tantalum silicide TaSi2 (P6_222) by PBEsol on rescaled r2SCAN geometries (remark: not checked against measurements) => bulk ballistic conductance per unit area along [11-2-3] at 300 K 0.381 ×10¹⁵ S/m²
monoclinic ZrO2 (P21/c), As on O's site, on the O site with 3 Zr neighbours at a mean 2.09 Å, net spin 0 μB at charge +3 and 1 μB at charge +2, in a metastable form at charge +3 by DD-r2SCAN (remark: it has rearranged away from the named sites; one charge is never the lowest (negative U); such barriers missed their lab check, and real ones can be far lower) => classical electron capture barrier at charge +3 from the configuration coordinate diagram 1.08 eV, Marcus-theory energy barrier to electron capture, initial charge +3 0.23 eV
(0001) face of beta-Si3N4 bearing 6.0 NH2 and 6.0 NH species per square nanometre, C atom (in a molecule with no bond to the surface; bonded to 3 C and Ru; one of 2 alike) of intact adsorbed Ru(EtCp)2, coverage 0.67 × 10¹⁴ cm⁻² by PBEsol ΔSCF on r2SCAN+rVV10 geometries (remark: not checked against measurements) => core-level C 1s binding-energy shift (relative to C bonded to 3 C and Ru in gaseous Ru(EtCp)2) -0.89 eV
Ta(CH3)2(NH2)Cl2 + NH3 → Ta(CH3)(NH2)2Cl2 + CH4 (gas-phase protonolysis) by ωB97M-V//ωB97X-D3(BJ) (remark: this method missed its lab check on transition metals' reaction enthalpies) => ΔH of reaction at 298 K -106.5 kJ/mol, ΔG_r at 1 bar and 100 °C -101.7 kJ/mol, ΔG_r at 1 bar and 200 °C -100.8 kJ/mol, ΔG_r at 1 bar and 300 °C -100.0 kJ/mol, ΔG_r at 1 bar and 400 °C -99.2 kJ/mol
HfZrO4 (Pc), F on O's site, on the O site with 1 Hf + 2 Zr neighbours at a mean 2.11 Å, net spin 0 μB at charge +1 and 1 μB at charge 0, in a metastable form at charge +1 by r²SCAN (remark: from an extrapolated curve; such values missed their lab check) => relaxation energy in charge state 0, from the equilibrium geometry of charge state +1 0.59 eV, Huang–Rhys factor on the q = 0 potential energy surface, starting from the q = +1 structure 15
Ru(0001)/w-AlN(0001)/Ru(0001) junction in short circuit, 8 cation planes thick, hcp Ru strained to fit the film, abrupt single-domain model, with 1 N added for each outermost cation at its top interface, polarized away from the top interface by r2SCAN+rVV10 (remark: not checked against measurements; sensitive to the k-mesh in the reference capacitor) => change in electron barrier height at the top interface relative to the stoichiometric interface 0.28 eV
individual W adatom on Rh(111) at +3% (tensile) in-plane biaxial strain by PBEsol => d_min(adatom–Rh) at the saddle point of the lowest-energy hopping path 2.23 Å, elevation above the unadsorbed surface's outermost atom at the activated state of the easiest hop 1.48 Å, Bader charge at the transition state for the most favourable hop 0.73 e, size of the adatom's Hirshfeld spin moment at the activated state of the easiest hop 0.00 μ_B
O vacancy near the interface of nitrided SiO2 on 4H-SiC(11-20), a-SiO2 side, 2.6 Å from interface 1, site with 2 Si nearest neighbors by HSE06 (remark: one site in one model; one charge is only metastable; its rebonding leaves an atom further out short of a bond; not converged with the cell's size; this method missed its lab check; includes rebonding) => 1D configuration coordinate offset ΔQ, charge states +2/0 18.5 amu^½ Å
rearranged form of fluorinated α-Al2O3(1-102), with terminal F and bridging F, after replacing 2.5 O per nm² by 2 F each, periodic surface cell, 1.22 nm² in area by r2SCAN+rVV10 (remark: a rebuilt layer, which a real surface needn't reach) => mean q_Bader(Al) before modification, lifted surface Al bonded to 2 added F atoms 2.62 e, post-modification mean Bader charge, lifted surface Al bonded to 2 added F 2.64 e, mean length of the intact back bonds to F before the modification (lifted surface Al bonded to 2 F of the added atoms) 1.823 Å, mean length of the intact back bonds to F after the modification (lifted surface Al bonded to 2 F of the added atoms) 1.836 Å
a-Ga-Zn-O (cation ratio Ga:Zn = 5:1), Ga atom (with a share of the trapped electrons; neighbours O at 1.84, 1.90 and 1.96 Å; nearest metal Ga at 2.39 Å; 1.56 Å from the defect) at an O vacancy (charge 0; the missing O was bonded to 3 Ga; nearest metals Ga at 1.5 Å, Ga at 1.6 Å, Ga at 2.8 Å, Ga at 3.1 Å and Ga at 3.7 Å) by HSE06 on r2SCAN geometries (remark: such values missed their lab check; a learned potential made the glass) => ⁷¹Ga quadrupolar coupling constant C_Q -28.1 MHz, η_Q 0.64
zinc-blende InP (F-43m), N on P's site next to a vacancy of In, charge -2, spin 1/2, about Cs symmetry, nucleus: P with 3 In at 2.55 to 2.56 Å, with the most spin by PBEsol on HSE06 geometries => local spin population from Voronoi analysis 0.578 electrons
beta-Ga2O3 (C2/m), (Ca_Ga + Fe_Ga) complex, most stable geometry for each charge state by r²SCAN (remark: not checked against measurements) => V_rel (q = +1, E_F = VBM) 8.0 Å^3, Ω_rel for q = +1 with E_F at the conduction-band minimum 15.2 Å^3
zero-bias MIM junction of FE HfO2(111) (Pca2_1) with Ru(0001) on both sides, 6 cation planes thick, hcp Ru strained to fit the film, abrupt single-domain model, polarization counted from cubic fluorite, with 1 O removed for each outermost cation at its top interface, polarized away from the top interface by RPBE on r2SCAN+rVV10 geometries (remark: not checked against measurements; includes any change in the interface's reconstruction) => uncorrected energy cost of removing oxygen from the stoichiometric interface, with O2 at 0 K as reference 3.40 eV per O removed
molybdenum nitride MoN (Pnma), Pd diffusing by the vacancy mechanism, substituting for Mo, with an Mo vacancy partner, cell setting b < c < a by PBEsol on r2SCAN geometries (remark: the same calculation in r2SCAN missed its lab check; the perfect host can distort, which makes this less sure; a structure wasn't relaxed in its final electronic state) => activation energy of diffusion at a fixed vacancy concentration 2.71 eV
cubic GaP, (Zn_Ga + Zn_Ga) complex, charge -1, spin 1/2, about C2v symmetry, nucleus: Ga with 4 P at 2.32 to 2.37 Å, 2.32 Å from the atom with the most spin, mean of 2 alike by HSE06 (remark: probably depends on the cell's size) => local spin population from Voronoi analysis -0.001 electrons, atomic s spin population ρ_s (PAW sphere) -0.003 electrons, local p-channel spin population (PAW-sphere projection) -0.005 electrons, atomic d spin population ρ_d (PAW sphere) 0.007 electrons
pristine GaN (10-10) facet, C atom (bonded to H and 2 C; C-C 1.39 Å) of intact adsorbed pyridine, coverage 1.01 × 10¹⁴ cm⁻² by r2SCAN ΔSCF on r2SCAN+rVV10 geometries (remark: not checked against measurements) => initial-state part of the C 1s shift (relative to C bonded to H and 2 C in gaseous pyridine, 1.39 and 1.39 Å from its heavy neighbours) 1.73 eV
tetragonal (P42/nmc) Hf0.5Zr0.5O2 with Ta on 12.5% of the cation sites and N on 6.25% of the anion sites, stress-free, one quasi-random Hf14Zr14Ta4O60N4 cell by r2SCAN+rVV10 (remark: the tetragonal cell is distorted, and is tetragonal only on average; the atoms moved further after the cell was relaxed, which leaves some stress) => mass density 8.573 g cm⁻³, effective frequency of the polar phonons 211 cm⁻¹
pristine TiN (100) facet, C atom (in C2H6ClSi; bonded to 3 H and Si; one of 2 alike) of reacted SiMe2Cl2 (split into C2H6ClSi (on Ti) and Cl (on Ti)), coverage 0.86 × 10¹⁴ cm⁻² by r2SCAN on r2SCAN+rVV10 geometries (remark: other products may be lower) => net Bader charge of the carbon atom in the ground state -0.70 e, spread of the C 1s initial-state shifts across like atoms (highest minus lowest) 0.06 eV
splitting of W(CH2)(CH3)5* into co-products W(CH3)5* and CH2* on the (110) face of tungsten by harmonic transition-state theory on rev-vdW-DF2 (remark: this method missed its lab check on barriers) => log10 of the rate constant of the forward reaction in s⁻¹ at 200 °C 12.3, log10 of the rate constant of the forward reaction in s⁻¹ at 300 °C 12.4, log10 of the rate constant of the forward reaction in s⁻¹ at 400 °C 12.5
SiH2I on IrSi(011) (axes b < a < c), Si termination, precovered with 5.1 F per nm², slab area 1.57 × 10⁻¹⁴ cm² per cell by RPBE//rev-vdW-DF2 (remark: the same calculation in rev-vdW-DF2 missed its lab check on clean surfaces; a bond is so stretched that an adsorbate may be little more than its pieces; an adsorbed state may be short-lived) => energy of formation from SiH4(g), HI(g) and H2(g) -1.57 eV
SiH3N(CH3)2 + H2O2 → SiH3OOH + HN(CH3)2 (gas-phase protonolysis) by ωB97X-D3(BJ) => entropy change of the reaction at 298 K and 1 bar 4.0 J/(mol K), ΔZPE_rxn 2.8 kJ/mol
product-side complex of the gas-phase protolysis Zr(N(CH3)2)4 + CH3OH = Zr(N(CH3)2)3(CH3O) + HN(CH3)2, spin-zero state by ωB97X-D3(BJ) => distance between the H and N atoms that become bonded in the reaction 1.02 Å, H–N Mayer BO (bond made in the reaction) 0.94
non-crystalline In–Ga–Zn oxide with [In]:[Ga]:[Zn] = 1:2:1, metal atom (of those within 4 Å) whose 1s level changes most at an O vacancy (charge +2) by LAK on r2SCAN geometries (remark: such values missed their lab check; a learned potential made the glass; some sites include a lasting rearrangement of the glass) => average magnitude of C_Q(⁶⁷Zn) over 12 such Zn sites 43.8 MHz, ⁶⁷Zn C_Q magnitude (min of 12 Zn sites) 22.5 MHz, maximum absolute nuclear quadrupole coupling constant C_Q of zinc-67 among 12 sites where that atom is zinc 61.5 MHz, spread (1 s.d.) in the absolute value of the nuclear quadrupole coupling constant C_Q of ⁶⁷Zn among 12 sites where the atom is zinc 12.6 MHz, magnitude of the ⁶⁷Zn quadrupole coupling constant C_Q (e²qQ/h), mean of 6 sites bonded to 3 O 53.4 MHz, magnitude of the ⁶⁷Zn quadrupole coupling constant C_Q (e²qQ/h), mean of 6 sites bonded to 4 O 34.2 MHz
polar o-ZrO2 with 6.25% of the cations replaced by Sn, (111) thin film under +2% epitaxial strain, equal biaxial, one Zr30Sn2O64 SQS supercell, single-domain, Cartesian 1 along the longest lattice vector of the polar cell, 3 along +P with fluorite as the zero of polarization by PBEsol (remark: not checked against measurements) => clamped-film piezoelectric coefficient d33,f along the film normal -1.33 pm/V
HBr/Y2O3(111) (bixbyite phase, coverage 0.5 nm⁻², clean starting surface), periodic surface cell, 1.94 nm² in area by HSE06//r2SCAN+rVV10 => modification-induced vacuum level shift, measured against the potential deep inside the slab 0.11 eV
elementary step CH3OH* → CH2OH* + H* on O-covered Ir(111) with 9.7 preadsorbed O atoms per nm², slab area 1.03 × 10⁻¹⁴ cm² per cell by rev-vdW-DF2 (remark: this method missed its lab check on clean surfaces' barriers; the layer rearranges into a higher form than its reference, and a lower one may exist; the barrier may be too high, as the path starts above the reactants' lowest state; the search may have missed a lower arrangement of the layer) => activation energy from the adsorbed reactant 1.29 eV, reverse activation energy relative to the separately adsorbed products 0.65 eV
wurtzite AlN (P6_3mc), (Hf_Al + H_i) complex, charge -1, spin 1/2, about C1 symmetry, nucleus: Al with 4 N at 1.88 to 1.95 Å, 3.01 Å from the atom with the most spin by PBEsol on HSE06 geometries (remark: the isotropic part lacks core polarization) => ²⁷Al isotropic hyperfine coupling constant 13.3 MHz, b(²⁷Al) = (A_∥ − A_iso)/2 7.86 MHz
HBr bound to the Si-terminated (210) face of HfSi (unit cell with b < c < a) by r2SCAN+rVV10//rev-vdW-DF2 (remark: the same calculation in rev-vdW-DF2 missed its lab check on binding energies) => free energy of adsorption with harmonic vibrational contributions at 200 °C and 10 Pa 0.41 eV, free energy of adsorption with harmonic vibrational contributions at 300 °C and 10 Pa 0.62 eV, free energy of adsorption with harmonic vibrational contributions at 400 °C and 10 Pa 0.83 eV
H3O⁺-assisted hydrolysis of In(OH)F(H2O)–OIn(OH)2(H2O) (a cluster mimicking In2O3) at the In–O bond in water, hydrolytic pathway, 1 M etchant, 3 added explicit waters by ωB97M-V/SMD//B3LYP-D4 (remark: this method missed its lab check; the metal has fewer neighbors than in many solids, so may react far more easily than its film; the metal may hold too few waters; ωB97M-V's barriers on metals are below measured ones; forms with a further bridge, which can be much lower, were left out) => gas-phase electronic contribution to ΔG‡ at 25 °C 32.3 kJ/mol, implicit solvation term in ΔG‡ (25 °C) 11.3 kJ/mol, ΔZPVE term in ΔG‡ (25 °C) -1.7 kJ/mol, thermal contribution to the activation enthalpy (excluding zero-point energy) at 25 °C -2.3 kJ/mol, entropic contribution (−TΔS‡) to the Gibbs free energy of activation at 25 °C 2.8 kJ/mol
B4 ZnO, (Cu_Zn + Si_Zn) complex, charge +2, C1 symmetry, local vibrational mode: the 4th highest of 4, mostly of atoms other than the defect's Si by r²SCAN => highest single-atom kinetic energy fraction of the mode among 3 O neighbors at 1.67 Å from the defect Si atom 0.29, kinetic energy distribution (KED) fraction for the 2nd most contributing of 3 O atoms located 1.67 Å from the defect Si 0.28, kinetic energy distribution (KED) fraction for the 3rd most contributing of 3 O atoms located 1.67 Å from the defect Si 0.27, fraction of the mode's kinetic energy on one O atom 1.64 Å from the defect Si atom 0.12, fraction of the mode's kinetic energy localized on the defect's Si atom 0.03
a-Ga-Zn-O (cation ratio Ga:Zn = 1:5), Zn atom (bonded to 4 O; 3.40 Å from the defect) at interstitial H (charge -1; as H on metal; nearest metals Zn at 1.6 Å, Zn at 1.8 Å, Zn at 3.0 Å, Zn at 3.0 Å and Zn at 3.2 Å) by HSE06 on r2SCAN geometries (remark: such values missed their lab check; a learned potential made the glass; usually not the lowest form at this charge; the sign means little, as η is near 1) => QCC C_Q for Zn-67 -25.7 MHz
periodic (111) heterostructure of alternating BaTiO3 and CaTiO3 perovskite layers, P1 phase, stress-free 3/1 cation-layer sequence, a ≤ b ≤ c along the pseudocubic axes by PBEsol (remark: the same calculation in PBEsol on the r2SCAN+rVV10 structure missed its lab check) => clamped-ion permittivity ε_∞,a 6.18, optical dielectric constant along the b axis 6.14, c-axis electronic dielectric constant 5.49